First-principles data

Crystal  Space group  Case  Theory  Remark  Electron affinity χ [eV]  experimental value
Cd3SSe2(10-10)  P6_3mc, #186  7.3 Å thick  HSE  -  4.03  -
Si(001)  P2_1/m, #11  15.7 Å layer with hydrogen surface passivation  HISS  -  3.56  -
CuFrO(100)  Cmcm, #63  9.1 Å thick  HISS+SOC  -  1.53  -
TaMg2N3(100)  Cmc2_1, #36  5.1 Å thick  GGA-PBEsol  -  2.31  -
HfAuN  R-3m  (11-20) surface, 10.5 Å film  r²SCAN  -  3.80  -
Ga4In2As3Sb3(10-10)  P31m, #157  19.1 Å thick  HISS+SOC  -  3.96  -
Sb2STe2  -  neutral missing sulfur atom (3-fold site) in a sheet, cell size N_atoms = 40  DFT-LDA  doubtful: the cells may differ in a second way, such as a distortion that only some of them made, so their differences needn't come from the stated change  4.59  -
BSe  P-3m1, #164  2D slab, layer count 2  EV93  -  2.26  -
Ag2S(100)  P2_12_12_1, #19  8.8 Å thick  GGA-PBEsol  -  4.16  Ag2S (P21/c): electron affinity = 3.66 eV
ZnCaBaAs2(110)  Cmc2_1, #36  8.4 Å thick  HSEsol  -  1.67  -
Bi2MgBa2(100)  Cmc2_1, #36  9.9 Å thick  HSE  -  2.86  -
MoWS2Se2  -  nitrogen dopant on a sulfur site (next to 2 Mo and 1 W) in a sheet, sublattice concentration 1/12  vdW-DF-cx  doubtful  5.00  -
ZrIn2Cl6(001)  C2/m, #12  17.2 Å thick  GGA-PBEsol  -  4.25  -
SnCa2S4(100)  Pbam, #55  14.1 Å thick  HSE  -  4.55  -
PbK2SeTe(010)  P2_1/m, #11  6.8 Å thick  r²SCAN  -  1.85  -
AgBO2(001)  C2/c, #15  5.7 Å thick  r2SCAN+rVV10  -  3.91  -